Simulation summary

Ga3BNP3 in Amm2 by PET-OMAD-S (machine-learned potential) => B_0 111 GPa
B2PAs in Pmc2_1, -1.2% biaxial strain parallel to (001) by HSE (remark: without LO-TO splitting) => highest Γ-point phonon frequency 815 cm⁻¹
Mo4RuNb in P3m1 by PET-MAD-S 1.6 (machine-learned potential) => mean atomic volume 15.7 A^3/atom
Zr3Cd2O8 in C2/m, [001] axis strained uniaxially by -1.6% by GGA-PBEsol (remark: without LO-TO splitting) => highest Γ-point phonon frequency 651 cm⁻¹
alpha-quartz SiO2 in P3221 by DD-RSH-CAM => theoretical electronic band gap 10.93 eV [observed: band gap 9.0 eV (quartz, approximate)]
Y3ScIr4 in P4/mmm by HSE => mean atomic volume 18.9 A^3/atom
Zn3BeS4 in P-43m by GLLB-SC => theoretical electronic band gap 4.55 eV
Bi2TmO4Br in P4/mmm, -0.75% biaxial strain parallel to (001) by MACE-MPA-0 (machine-learned potential) => strain energy per atom 1.376 meV atom⁻¹, mean biaxial stress (tension positive) -1.688 GPa
LaIr2Zn2 in I4/mmm by vdW-DF => density of states within about 0.2 eV of the Fermi energy 0.419 states/eV per atom
ordered ScSbS1.5Te1.5 in R-3m by rVV10 => minimum optical phonon frequency ω_min at the Γ point (imaginary modes negative) 16.89 cm⁻¹
Ag2Ni in I4/mmm by EAM (force field) => C44 57.50 GPa, isotropic Poisson ratio (VRH) 0.348, v_L (polycrystal) 4.112 km/s, polycrystalline transverse sound velocity 1.986 km/s, elastic-constant Debye temperature T_D 266.8 K
ordered YFe2Si1.5Ge0.5 in Amm2, -2.4% biaxial strain parallel to (001) by PBEsol+DMFT => largest lasting magnetic moment of any d shell in the paramagnetic regime 0.422 μ_B, maximum instantaneous local moment of a d shell 1.732 μ_B, ratio of the quasiparticle effective mass to the band mass 1.471
NaNiCl3 in R-3 by MACE-MPA-0 (machine-learned potential) => minimum optical phonon frequency ω_min at the Γ point (imaginary modes negative) 93.74 cm⁻¹
ordered In0.6Al0.4P0.8Sb0.2 in R3m by PET-OMAD-S (machine-learned potential) (remark: without LO-TO splitting) => highest Γ-point phonon frequency 429 cm⁻¹
MoNa2Br6 in R-3, -4.5% [11-20] uniaxial strain, lateral dimensions fixed by rVV10 => total magnetic moment per atom 0.22 Bohr magnetons per atom
Zn3SnTe4 in I-42m by B1WC => theoretical min. direct gap 1.791 eV
TlKCl2 in R-3m by HSE => theoretical min. direct gap 4.712 eV
Nb3Cu2 in I4/mmm by mBEEF => density of states within about 0.2 eV of the Fermi energy 0.590 states/eV per atom
Ni3Co3Nb2 in C222 by GGA-PBEsol => theoretical electronic band gap 0.00 eV
Sr6As3I2Cl in C2/m by PBEsol+D3(BJ) (remark: doubtful: it includes the strain energy of another functional's geometry) => formation energy -1.65 eV atom⁻¹
PtSi2 in Fm-3m by vdW-DF-C09 (remark: without LO-TO splitting) => highest Γ-point phonon frequency 314 cm⁻¹
monoclinic tungsten(VI) oxide in P2_1/c, [100] axis strained uniaxially by -2% by GGA-PBEsol => minimum optical phonon frequency ω_min at the Γ point (imaginary modes negative) 35.48 cm⁻¹
AuPdZr4 in P4/mmm by GGA-PBEsol => mean atomic volume 20.0 A^3/atom
Bi2Cs2O5 in P1 by r²SCAN => B_0 27 GPa